Computed values

Mn₄FePtPd₄ in P4mm, no. 99 by r²SCAN (remark: not the ground state) → incompressibility 146 GPa
cinnabar (mercury sulfide) in P3₂21, no. 154 by rev-vdW-DF2 → electron band mass 0.76 m0; vs experimental value: HgS (β, F-43m): electron mass 0.028 m_e
calcium peroxide (CaO₂) in I4/mmm, no. 139 by HSE → theoretical Eg^dir 5.049 eV
Co3Pt3Cu in Cm by GGA-PBEsol → enthalpy of formation 0.0 eV atom⁻¹
ordered Mn₈Sn₀.₅Ge₀.₅ in C2/m, no. 12, under uniaxial strain of +3.6% in the [010] direction, other dimensions fixed by r²SCAN → ⟨dNN⟩ 2.337 angstrom, minimum first-shell distance around Ge 2.562 angstrom, maximum first-shell Ge–neighbour separation r_max 2.682 angstrom
HfPtNi₄ in F4̄3m, no. 216 by GGA-PBEsol → average volume per atom 12 Å^3/atom
Hf₃GaC in Cmcm, no. 63 by GGA-PBEsol → frequency of the lowest Γ-point optical mode (negative values denote imaginary frequencies) 87.98 cm⁻¹
Cs₂KRuC₆N₆ in Fm3̄m, no. 225 by GGA-PBEsol → crystal density 2.287 g/cc, ⟨dNN⟩ 1.698 angstrom, cell length a 11.78 angstrom, ⟨dNN⟩ (K site, 6-fold coordination) 2.704 angstrom
Ta₂Ni₁₂Si₇ in P3̄, no. 147 by GGA-PBEsol → DOS within ~0.4 eV of EF 0.579 states/eV per atom
Y₃Sc₃AsSe₅ in Cm, no. 8 by PET-MAD-S 1.6 (machine-learned potential) → frequency of the lowest Γ-point optical mode (negative values denote imaginary frequencies) 72.92 cm⁻¹
Cd4Pd2GaAl in P-6m2, -1.2% biaxial strain in the (0001) plane by r2SCAN+rVV10 → theoretical energy gap 0.0 eV
Ca₂TaPt₄Si₃ in P4̄m2, no. 115 by MS-B86bl → average volume per atom 18 Å^3/atom
ordered InGaS₂.₅Se₀.₅ in C2, no. 5 by SCAN → electron band mass 0.08 m0
CoAgBi6 in R-3, on the lattice of CoAgSn6 by GGA-PBEsol → DOS within ~0.2 eV of EF 0.649 states/eV per atom
Pd8Ga2Bi in C2/m by HSE → theoretical energy gap 0.0 eV
Na₃Cu₃Sb₂Se₂S₆ in P1, no. 1 by HSE → theoretical Eg^dir 1.392 eV
GeSi₅C₅Sn in Pmm2, no. 25 by r²SCAN → R(589 nm) 18.39 %, n at 589 nm 2.465, optical extinction coefficient at a wavelength of 589 nm 0.275, n at 193 nm 2.697, optical extinction coefficient at a wavelength of 193 nm 2.347
Mg₆GeO₈ in Fm3̄m, no. 225, -0.8% (001) biaxial strain by mTASK → electron band mass 0.43 m0
ordered InGaS₀.₅Te₂.₅ in Cm, no. 8 by r²SCAN → theoretical energy gap 0.2 eV
Y₅HfN₆ in C2/m, no. 12 by r²SCAN → enthalpy of formation -2.0 eV atom⁻¹
ordered Zr₀.₅Ti₀.₅MoS₄ in P6̄m2, no. 187 by MS-B86bl (remark: doubtful: it includes the strain energy of another functional's geometry) → enthalpy of formation -0.9 eV atom⁻¹
Pt₆Ga₈Si in R3̄, no. 148 by PET-MAD-S 1.6 (machine-learned potential) → incompressibility 143 GPa
Hf2ZrS4Se2 in P-3m1 by revPBE0 → theoretical energy gap 1.4 eV
HfVSb in I4/mmm, no. 139 by PET-MAD-S 1.6 (machine-learned potential) (remark: without LO-TO splitting) → highest-frequency Γ mode without LO–TO splitting 272 cm⁻¹